rigid-ion Morse (force field) predicts that monoclinic ZrO2 (+3% biaxial strain in the (001) plane) has an energy relative to the unstrained cell of 34.19 meV/atom and a mean in-plane stress, positive in tension of 15.01 GPa.
PET-MAD-S 1.6 (machine-learned potential) predicts that α-LiH2N (space group I-4) (-4.5% biaxial strain in the (110) plane) has an energy relative to the unstrained cell of 7.176 meV/atom and a mean in-plane stress, positive in tension of -3.533 GPa.
r2SCAN predicts that trigonal C5 Ge1 Sn6 (space group P3m1, trigonal) has a density of states within about 0.4 eV of the Fermi level of 0.116 states/eV per atom.
PBE+D3(BJ) gives monoclinic ordered W0.5Mo0.5S0.5Se1.5 (space group Cm, monoclinic) a volume of 19.2 Å³ per atom.
HSE06@PBE predicts that tetragonal As1 Na6 P1 Se8 (space group P-4, tetragonal) (+1.5% biaxial strain in the (001) plane) has a theoretical band gap of 1.54 eV.
PBEsol predicts that trigonal Al1 In1 N3 Sc1 (space group P3m1, trigonal) has a static dielectric constant of 33.8.
rev-vdW-DF2 gives MgZnO2 (space group P4mm) a formation energy of -1.83 eV per atom.
MACE-MPA-0 (machine-learned potential) gives orthorhombic B4 Mn1 V1 (space group Pmmm, orthorhombic) (-1.2% biaxial strain in the (100) plane) an energy relative to the unstrained cell of 3.763 meV/atom and a mean in-plane stress, positive in tension of -6.804 GPa.